- Hf3Sb (P1), substitutional bismuth impurity at the antimony site, 1 in 8: PBEsol substitution energy 1.10 eV